Relaxed structures from a DFT study of Sr on Hf's site next to Ti on Hf's site in HfZrO4 (Pc); polar orthorhombic phase, Hf and Zr in alternate (001) planes

They can include metastable forms, forms that only their symmetry keeps from distorting, and reference structures, such as a clean host or a free molecule. Many lattices were held, and may come from another functional. Learned potentials proposed many of the starting structures, and made any amorphous part.

A supercell with the defect (22 Hf, 96 O, 1 Sr, 1 Ti and 24 Zr atoms, charge -1, net moment 1 μB), relaxed in HSE06:
144
Lattice="-5.2731 -10.1022 5.0861 -5.25 5.0511 -10.1482 5.2808 -5.0511 -10.1641" pbc="T T T"
Zr -0.128 -1.135 -17.825
O -1.374 -4.856 -16.485
O -1.374 0.183 -16.523
O -0.702 -2.187 -15.973
Ti -4.923 -8.818 -15.162
Hf -2.421 -6.214 -15.221
Hf 0.192 -3.855 -15.25
Hf -2.433 -1.181 -15.239
O -3.802 -5.228 -13.956
O -1.178 -4.865 -13.962
O -3.812 -0.195 -13.957
O -1.187 0.186 -13.993
O -4.527 -7.914 -13.499
O 0.727 -2.861 -13.468
O -1.911 -7.219 -13.41
O -4.538 -2.862 -13.41
O -1.92 -2.184 -13.447
Zr 2.534 -3.929 -12.853
Zr -2.767 -8.934 -12.7
Zr -0.179 -6.256 -12.705
Zr -2.794 -3.856 -12.684
Zr -0.155 -1.172 -12.723
Zr -2.8 1.187 -12.688
Zr -5.418 -6.224 -12.634
O 3.717 -5.054 -11.597
O -4.023 -10.285 -11.419
O -1.403 -9.906 -11.42
O -4.039 -5.218 -11.384
O 1.163 -5.232 -11.373
O -1.447 -4.877 -11.383
O -4.057 -0.169 -11.402
O -1.459 0.165 -11.432
O 1.85 -3.32 -10.962
O -3.352 -7.898 -10.918
O -0.72 -7.237 -10.87
O -3.348 -2.845 -10.875
O -0.677 -2.189 -10.886
O -3.364 2.22 -10.873
O -5.971 -2.185 -10.833
O -5.916 -7.196 -10.719
Hf -2.434 -11.272 -10.161
Hf 0.191 -8.915 -10.152
Hf 2.821 -6.192 -10.157
Hf -2.461 -1.164 -10.158
Hf -5.056 -8.92 -10.127
Hf -2.475 -6.253 -10.129
Hf -5.089 -3.878 -10.126
Hf 0.051 -3.902 -10.084
Hf -5.09 1.178 -10.142
O 4.13 -4.824 -9.017
O -3.804 -10.282 -8.907
O -1.173 -9.96 -8.935
O 1.404 -5.256 -8.869
O -3.831 -5.23 -8.873
O -6.464 -4.859 -8.852
O -3.838 -0.191 -8.888
O -6.461 0.191 -8.87
O -1.252 0.203 -8.918
O -1.23 -4.914 -8.834
O 0.757 -2.823 -8.419
O -1.895 -2.212 -8.39
O -1.912 -12.277 -8.325
O -4.532 -7.918 -8.348
O 0.714 -7.938 -8.342
O -1.917 -7.27 -8.349
O -7.205 -7.223 -8.302
O 3.348 -7.197 -8.347
O -4.551 -2.87 -8.33
O -7.191 -2.172 -8.314
O -4.557 2.188 -8.342
Zr -0.112 -11.274 -7.631
Zr -2.761 -8.956 -7.566
Zr 2.5 -8.899 -7.609
Zr -5.424 -6.253 -7.606
Zr -0.154 -6.272 -7.57
Zr -8.059 -3.872 -7.573
Zr -2.793 -3.873 -7.589
Zr 2.466 -3.882 -7.582
Zr -5.415 -1.182 -7.6
Zr -0.149 -1.141 -7.642
Zr -2.79 1.19 -7.622
O -4.161 -10.184 -6.416
O -1.252 -9.865 -6.409
O -1.393 0.178 -6.379
O 1.28 -10.346 -6.323
O -9.379 -5.155 -6.27
O -4.054 -5.24 -6.322
O 1.216 -5.239 -6.315
O -6.684 -4.877 -6.317
O -1.423 -4.88 -6.309
O -4.032 -0.174 -6.346
O -0.536 -12.597 -5.898
O -3.328 -7.916 -5.776
O 1.91 -7.916 -5.808
O -5.995 -7.242 -5.789
O -0.706 -7.239 -5.753
O -3.359 -2.857 -5.808
O -5.965 -2.184 -5.777
O -0.716 -2.217 -5.841
O -3.328 2.175 -5.774
O -8.534 -2.904 -5.706
O 1.917 -2.895 -5.733
Hf 0.166 -8.971 -5.07
Hf -5.098 -8.915 -5.064
Hf -7.727 -6.221 -5.055
Hf -5.086 -3.878 -5.067
Hf -2.425 -1.196 -5.114
Sr -2.529 -11.441 -5.046
Hf -2.452 -6.238 -5.04
Hf 0.17 -3.873 -5.045
O -1.178 0.171 -3.887
O -9.068 -5.237 -3.779
O -3.817 -5.193 -3.803
O -6.455 -4.861 -3.805
O -1.191 -4.885 -3.791
O -3.839 -0.225 -3.839
O -3.978 -10.174 -3.717
O -1.148 -9.874 -3.723
O -4.55 -7.839 -3.292
O -7.202 -7.215 -3.258
O -4.575 -2.868 -3.262
O -1.92 -2.206 -3.34
O -1.933 -7.222 -3.244
O 0.675 -2.888 -3.249
O -1.866 -12.316 -2.909
Zr -2.786 -8.936 -2.542
Zr -5.413 -6.221 -2.522
Zr -0.158 -6.25 -2.524
Zr -2.776 -3.847 -2.525
Zr -0.167 -1.166 -2.501
O -4.029 -10.308 -1.214
O -1.415 -9.9 -1.209
O -4.053 -5.219 -1.237
O -1.435 -4.873 -1.24
O -3.349 -7.897 -0.738
O -5.987 -7.251 -0.717
O -3.377 -2.817 -0.734
O -0.743 -2.228 -0.716
Hf -2.452 -11.293 0.02
Hf -5.051 -8.918 -0.002
Hf -2.46 -6.233 0.018
O -3.834 -10.295 1.308
O -3.829 -5.216 1.279
O -4.527 -7.901 1.755
